crystal & space group & system & method & remark & result \\
\hline
YHOSe & P2₁/m & (100)-oriented surface, 20.6 Å film & HISS & - & E_vac − E_VBM 5.99 eV \\
ordered MgS₀.₅Se₀.₅ & Pmmn & (010)-oriented surface, 5.3 Å film & SCAN & - & calculated energy gap 3.03 eV \\
In₅N₂PAs₂ & Imm2 & (100)-oriented surface, 5.9 Å film & LDA & - & E_vac − E_VBM 5.05 eV \\
intermetallic Ba₂SrZn & - & (110)-oriented slab, about 8 Å thick, with La for the outermost Ba & PBEsol & - & nearest-neighbor distance averaged over all atoms 3.227 Å; thickness between the outermost atoms 5.663 Å; dNN between a substituted site and the rest of the film 3.053 Å \\
vanadium molybdenum nitride V₃Mo₅N₈ & P-6m2 & - & r²SCAN & - & average DOS within approximately ±0.4 eV of the Fermi level 0.409 states/eV per atom \\
radium strontium sulfide RaSr₂S₃ & P-3m1 & neutral S vacancy (V_S) (next to 6 Sr), 24-atom cell, from the pure elements & r²SCAN & - & energy of formation 5.37 eV \\
palladium tin selenide Pd₅SnSe₂ & - & neutral Se vacancy (V_Se) in a sheet, 32-atom cell, from the pure elements & HSE06 & doubtful: it includes the strain energy of another functional's geometry & energy of formation 1.56 eV \\
chromium manganese selenide CrMnSe₄ & P2/m & - & optPBE-vdW & - & average DOS within approximately ±0.2 eV of the Fermi level 0.386 states/eV per atom; spin polarisation near the Fermi level 61.57 %; largest single-site spin moment (m_max) 3.047 μB \\
cobalt aluminum silicide Co₂AlSi₂ & P-3m1 & Ir substitutional on Co (Ir_Co), 1 in 18 & r²SCAN & - & substitution energy E_sub -0.14 eV \\
V3WAl2C2 & P3m1 & neutral V-on-Al antisite (next to 6 Al, 3 V and 3 W), 32-atom cell, from the pure elements & PBEsol & - & energy of formation 0.85 eV \\
niobium vanadium telluride NbV₃Te₈ & R-3m & - & rVV10 & - & average DOS within approximately ±0.4 eV of the Fermi level 0.766 states/eV per atom; spin polarisation near the Fermi level 33.21 %; Hill-averaged shear modulus GH 16.09 GPa; E_Hill 41.11 GPa; elastic stiffness coefficient c11 69.75 GPa; elastic stiffness coefficient c12 19.84 GPa \\
Pb₇S₆Te & R-3m & Se substitutional on Te (Se_Te), 1 in 4 & r²SCAN & - & substitution energy E_sub -0.41 eV \\